{"compound": "(2×4) mixed-dimer phase of the bare InP(001) surface", "system": "neutral O atom on P's site, A = 2.77 nm² per surface cell", "method": "r²SCAN+rVV10", "remark": "includes a rearrangement of the surface", "mean length of the O atom's bonds to the host (in the top atomic layer) [Å]": 2.16}